Computed values

| Compound | Space group | Case | Method | Remark | Result |
|---|---|---|---|---|---|
| Hf$_{6}$NiGa$_{2}$ | P$\bar{6}$2m | [0001] axis strained uniaxially by -1% | DFT-r2SCAN | doubtful | E$_{strained}$ − E$_{unstrained}$ 1.136 meV atom⁻¹ |
| K2NiF4-type Ca$_{2}$GeO$_{4}$ | - | +1.5% equibiaxial strain in (100) | CHGNet 0.3.0 (machine-learned potential) | - | E$_{strained}$ − E$_{unstrained}$ 4.253 meV atom⁻¹; average of the two in-plane principal stresses (tension taken as positive) 3.702 GPa |
| MoO3 | Cmcm | -0.8% biaxial strain in the (100) plane | rev-vdW-DF2 | - | E$_{strained}$ − E$_{unstrained}$ 1.250 meV atom⁻¹; average of the two in-plane principal stresses (tension taken as positive) -1.532 GPa |
| Pd$_{10}$CdGaAs$_{2}$ | Pmmm | +1% (100) biaxial strain, out-of-plane dimension fixed | PET-OMAD-S (machine-learned potential) | - | E$_{strained}$ − E$_{unstrained}$ 3.323 meV atom⁻¹; average of the two in-plane principal stresses (tension taken as positive) 3.340 GPa |
| Cs2InSb | P21/m | +1% uniaxial strain along [010], other dimensions held | PET-OMAD-S (machine-learned potential) | - | E$_{strained}$ − E$_{unstrained}$ 0.361 meV atom⁻¹; uniaxial stress (tension positive) 0.251 GPa |
| Mn$_{3}$Pt$_{7}$ | C2/m | [010] axis strained uniaxially by -3% | PET-OMat-S (machine-learned potential) | - | E$_{strained}$ − E$_{unstrained}$ 5.551 meV atom⁻¹; uniaxial stress (tension positive) -3.848 GPa |
| GeSe2 | I-42d | -0.5% biaxial strain in the (110) plane | DFT-r2SCAN | - | E$_{strained}$ − E$_{unstrained}$ 0.170 meV atom⁻¹; average of the two in-plane principal stresses (tension taken as positive) -0.194 GPa |
| InAl2 | P-3m1 | -1% biaxial strain in the (0001) plane | PET-MAD-S 1.6 (machine-learned potential) | - | E$_{strained}$ − E$_{unstrained}$ 1.054 meV atom⁻¹; average of the two in-plane principal stresses (tension taken as positive) -0.889 GPa |
| NbCr$_{3}$Al$_{2}$C$_{2}$ | P3m1 | -3% equibiaxial strain in (0001) | PET-MAD-S 1.6 (machine-learned potential) | - | E$_{strained}$ − E$_{unstrained}$ 21.81 meV atom⁻¹; average of the two in-plane principal stresses (tension taken as positive) -10.80 GPa |
| TiWRu$_{3}$Co$_{3}$ | P$\bar{4}$m2 | +2% equibiaxial strain in (100) | MACE-MPA-0 (machine-learned potential) | - | E$_{strained}$ − E$_{unstrained}$ 9.183 meV atom⁻¹; average of the two in-plane principal stresses (tension taken as positive) 5.458 GPa |
| Ni$_{2}$Cu$_{3}$ | Immm | +1% equibiaxial strain in (100) | MACE-MPA-0 (machine-learned potential) | - | E$_{strained}$ − E$_{unstrained}$ 2.044 meV atom⁻¹; average of the two in-plane principal stresses (tension taken as positive) 2.811 GPa |
| SnPt$_{4}$S$_{3}$Se$_{7}$ | P3m1 | -0.75% equibiaxial strain in (0001) | r2SCAN+D3(BJ) | - | E$_{strained}$ − E$_{unstrained}$ 1.327 meV atom⁻¹; average of the two in-plane principal stresses (tension taken as positive) -1.355 GPa |
| NiZn2O4 | Imma | -1.5% biaxial strain in the (010) plane | DFT-PBEsol | - | E$_{strained}$ − E$_{unstrained}$ 4.744 meV atom⁻¹; average of the two in-plane principal stresses (tension taken as positive) -4.363 GPa |
| scheelite-type ScVO$_{4}$ | I4$_{1}$/a | [110] axis strained uniaxially by -2.4% | DFT-PBEsol | - | E$_{strained}$ − E$_{unstrained}$ 0.627 meV atom⁻¹; uniaxial stress (tension positive) -0.755 GPa |
| orthorhombic In$_{2}$W$_{3}$O$_{12}$ | - | -1.5% equibiaxial strain in (001) | PET-OMAD-S (machine-learned potential) | - | E$_{strained}$ − E$_{unstrained}$ 1.456 meV atom⁻¹; average of the two in-plane principal stresses (tension taken as positive) -0.775 GPa |
| C10H24P2O4 | C2/m | +2% uniaxial strain along [001] | PET-MAD-S 1.6+D3(BJ) (machine-learned potential) | - | E$_{strained}$ − E$_{unstrained}$ 0.083 meV atom⁻¹; uniaxial stress (tension positive) 0.098 GPa |
| Hf4SnS4Se6 | P3m1 | +1% uniaxial strain along [1-100] | rev-vdW-DF2 | - | E$_{strained}$ − E$_{unstrained}$ 0.828 meV atom⁻¹; uniaxial stress (tension positive) 1.155 GPa |
| HgZn4S2Te3 | R3m | +1% biaxial strain in the (0001) plane, other dimensions held | BEEF-vdW | - | E$_{strained}$ − E$_{unstrained}$ 1.350 meV atom⁻¹; average of the two in-plane principal stresses (tension taken as positive) 0.913 GPa |
| MnGa$_{4}$ | Im$\bar{3}$m | [110]–[001] shear strain: +4.5% | SevenNet-l3i5 (machine-learned potential) | not the ground state | E$_{strained}$ − E$_{unstrained}$ 4.964 meV atom⁻¹; shear component of the stress tensor 2.009 GPa |
| CIF$_{3}$ | Cmc2$_{1}$ | +1.5% (010) biaxial strain, out-of-plane dimension fixed | PBEsol+D3 | - | E$_{strained}$ − E$_{unstrained}$ 0.513 meV atom⁻¹; average of the two in-plane principal stresses (tension taken as positive) 0.266 GPa |
| CuCd$_{2}$GaS$_{4}$ | I$\bar{4}$2m | [001] axis strained uniaxially by -1.5% | MACE-MPA-0 (machine-learned potential) | - | E$_{strained}$ − E$_{unstrained}$ 0.668 meV atom⁻¹; uniaxial stress (tension positive) -0.613 GPa |
| Nb3VO8 | Pmmm | -2.4% uniaxial strain along [100] | DFT-PBEsol | doubtful | E$_{strained}$ − E$_{unstrained}$ 4.389 meV atom⁻¹; uniaxial stress (tension positive) -5.504 GPa |
| Ag$_{7}$Zr$_{6}$F$_{31}$ | R$\bar{3}$ | under uniaxial strain of +1% in the [11$\bar{2}$0] direction, other dimensions fixed | DFT-r2SCAN | - | E$_{strained}$ − E$_{unstrained}$ 0.545 meV atom⁻¹; uniaxial stress (tension positive) 1.375 GPa |
| Mn$_{2}$CrGeS$_{6}$ | R3 | [0001] axis strained uniaxially by +1.5% | MACE-MPA-0 (machine-learned potential) | - | E$_{strained}$ − E$_{unstrained}$ 0.857 meV atom⁻¹; uniaxial stress (tension positive) 1.048 GPa |